DFT results

Task: estimate the HSE06 result for Rb2GeBr4 [I4/mmm].
Answer: calculated band gap Eg 1.68 eV

Q: What does PBE give for MgBeF4 [I-4]?
A: The calculated band gap Eg is 6.88 eV.